First-principles data

Formula  Symmetry  System  Method  Result  experiment
CaMnO(AsO4)  C2/c, No. 15  -  r2SCAN  density 4.34 g/cm³; energy above competing phases -10 meV/atom; cohesive energy 5.02 eV/atom  -
Ca2Sc2O5  Cmcm, No. 63  -  r2SCAN  density 3.73 g/cm³; energy above competing phases 34 meV/atom; cohesive energy 6.49 eV/atom  -
lithium chloride  I-43d, No. 220  -  r2SCAN+rVV10  density 1.79 g/cm³; energy above competing phases 76 meV/atom; cohesive energy 3.52 eV/atom  LiCl (NaCl structure, Fm-3m): cohesive energy 3.56 eV per atom; LiCl (cubic, Fm-3m): density 2.07 g/cm³ (298 K)
MoBr3  R-3c  -  r2SCAN+U+rVV10  density 5.19 g/cm³; energy above competing phases 97 meV/atom  MoBr3 (phase not stated): density 4.89 g/cm³
NiSn2O5  P2_1/c, No. 14  -  r2SCAN+U+rVV10  density 6.89 g/cm³; energy above competing phases 37 meV/atom  -
NbCo2  I4/mmm, No. 139  -  r2SCAN+rVV10  density 8.75 g/cm³; energy above competing phases 47 meV/atom; cohesive energy 5.62 eV/atom; states at Fermi level 0.57 per eV per atom  -
ZnGeSiO5  C2/c, No. 15  -  r2SCAN  density 4.77 g/cm³; energy above competing phases 48 meV/atom; cohesive energy 5.22 eV/atom  -
ordered GeSe0.8S0.2  Cc, No. 9  -  r2SCAN+rVV10  density 5.07 g/cm³; energy above competing phases 7 meV/atom; cohesive energy 3.67 eV/atom  -
PdTa2O7  Cmmm, No. 65  -  r2SCAN+rVV10  density 7.27 g/cm³; energy above competing phases 244 meV/atom; cohesive energy 6.21 eV/atom; states at Fermi level 0.14 per eV per atom  -
AgCu2SbO4  Cc, No. 9  no spin  r2SCAN+rVV10  density 6.40 g/cm³; cohesive energy 4.06 eV/atom; states at Fermi level 0.022 per eV per atom  -
Sr3Nb5O15  P4/mbm  -  r2SCAN  density 5.24 g/cm³; energy above competing phases 31 meV/atom; cohesive energy 6.58 eV/atom; states at Fermi level 0.11 per eV per atom  -
Zr3O  P6_3/mmc, No. 194  -  r2SCAN  density 6.65 g/cm³; energy above competing phases 163 meV/atom; cohesive energy 6.34 eV/atom; states at Fermi level 0.85 per eV per atom  -
(H3O)Fe2O(AsF5)(AsF6)3F2  P2_1/m, No. 11  -  r2SCAN+U+rVV10  density 3.27 g/cm³  -
CoAlS3  Pnma, No. 62  -  r2SCAN  density 3.22 g/cm³; energy above competing phases 60 meV/atom; cohesive energy 4.26 eV/atom  -
Fe3PdSb4  P6_3/mmc, No. 194  -  PBEsol  density 8.98 g/cm³; states at Fermi level 0.65 per eV per atom  -
Ba2FeNi2N2  Cmce, No. 64  -  r2SCAN  density 5.67 g/cm³; energy above competing phases 65 meV/atom; cohesive energy 4.42 eV/atom; states at Fermi level 0.34 per eV per atom  -